## rubidium tetrabromoaurate(III) (space group P21/c, monoclinic), conduction electrons
HSE06 with spin–orbit coupling results
highest power factor normalised by the relaxation time at 300 K: 12 ×10¹⁰ W/(m K² s)
highest power factor normalised by the relaxation time at 600 K: 12 ×10¹⁰ W/(m K² s)
highest power factor normalised by the relaxation time at 900 K: 11 ×10¹⁰ W/(m K² s)

## KAgNpS3 (space group Cmcm, orthorhombic)
r2SCAN results
Ag–S nearest-neighbor distance: 2.46 angstrom
Np–S nearest-neighbor distance: 2.74 angstrom
K–S nearest-neighbor distance: 3.22 angstrom

## CaMg6VO8 (space group P4/mmm, tetragonal)
r2SCAN+U and HSE06 results
highest polar longitudinal optical phonon frequency: 724 cm^-1

## Cr(SeO3)F (space group P-1, triclinic), at 300 K
r2SCAN+U results
cubic anharmonic force as a percentage of the harmonic force at classical thermal displacements: 16
100 × τ_4ph⁻¹/τ_total⁻¹ for heat-carrying modes: 9
wave-like tunneling share of κL in percent: 3

## LiPrO2 (space group P21/c, monoclinic), at 300 K
r2SCAN results
cubic anharmonic force as a percentage of the harmonic force at classical thermal displacements: 15
100 × τ_4ph⁻¹/τ_total⁻¹ for heat-carrying modes: 12
wave-like tunneling share of κL in percent: 20

## Gd4Zr3O12 (space group P-1, triclinic), at 600 K
r2SCAN results
cubic anharmonic force as a percentage of the harmonic force at classical thermal displacements: 19
100 × τ_4ph⁻¹/τ_total⁻¹ for heat-carrying modes: 18
wave-like tunneling share of κL in percent: 46

## La2Ti4O11 (space group C2/c, monoclinic), at 300 K
r2SCAN results
median mean free path of heat-carrying phonons: 22 nm
median velocity of the phonons responsible for heat conduction: 3.2 km s⁻¹
median lifetime of heat-carrying phonons: 7.6 ps

## LiBaZr2F11 (space group I4/m, tetragonal)
r2SCAN results
Li–F nearest-neighbor distance: 1.95 angstrom
Zr–F nearest-neighbor distance: 2.01 angstrom
Ba–F nearest-neighbor distance: 2.83 angstrom

## cobalt phosphosulphide (space group Pbca, orthorhombic)
r2SCAN results
root-mean-square displacement of Co along one axis at 0 K: 0.034 angstrom
root-mean-square displacement of P along one axis at 0 K: 0.041 angstrom
root-mean-square displacement of S along one axis at 0 K: 0.042 angstrom

## Na6SnCl8 (space group Fm-3m)
r2SCAN+rVV10 results
root-mean-square displacement of Na along one axis at 298 K: 0.150 angstrom
root-mean-square displacement of Sn along one axis at 298 K: 0.135 angstrom
root-mean-square displacement of Cl along one axis at 298 K: 0.146 angstrom

## Mg3RuO6 (space group R-3, rhombohedral)
r2SCAN results
phonon contribution to the Helmholtz free energy (T = 50 K): 69 meV/atom
phonon contribution to the Helmholtz free energy (T = 100 K): 68 meV/atom
phonon contribution to the Helmholtz free energy (T = 200 K): 61 meV/atom
phonon contribution to the Helmholtz free energy (T = 298 K): 47 meV/atom
phonon contribution to the Helmholtz free energy (T = 600 K): -32 meV/atom
phonon contribution to the Helmholtz free energy (T = 1000 K): -192 meV/atom

## α′-digallium trisulfide (space group Cc, monoclinic)
r2SCAN results
remark: signs depend on the cell's orientation
electronic contribution to the Pockels coefficient r33: 2.42 pm/V
electronic contribution to the Pockels coefficient r13: -1.10 pm/V
electronic contribution to the Pockels coefficient r51: -1.07 pm/V
electronic contribution to the Pockels coefficient r23: -0.78 pm/V
electronic contribution to the Pockels coefficient r42: -0.76 pm/V
electronic contribution to the Pockels coefficient r31: 0.20 pm/V